When a neutral Al atom on Ga's site in clean GaP(001)-2×4 with mixed dimers (2.36 nm² cell) is calculated with ωB97M-V//r2SCAN+rVV10 (remark: r2SCAN+rVV10 missed its lab check), the surface segregation energy from the 6th atomic layer, negative if favorable is 0.53 eV, the segregation energy from the sixth atomic layer to the second atomic layer (a fourfold site next to one cation) (negative if favourable) is 0.07 eV, the segregation energy from the sixth atomic layer to the second atomic layer (a fourfold site next to two cations) (negative if favourable) is 0.42 eV, the segregation energy from the sixth atomic layer to the second atomic layer (a threefold site next to one cation) (negative if favourable) is 0.45 eV and the ΔE(6→4), negative when favorable is -0.07 eV. When a neutral S atom on N's site in clean (10-10) face of AlN (in-plane supercell area 1.23 nm²) is calculated with r2SCAN+rVV10 (remark: this method missed its lab check; the reference's carrier lies at the surface, so it depends on that one's depth), the surface segregation energy from the 6th atomic layer, negative if favorable is -3.26 eV, the E_seg(6→2), negative = favourable is -1.03 eV, the E(layer 3) − E(layer 6) is -0.77 eV and the ΔE(6→4), negative when favorable is -0.30 eV.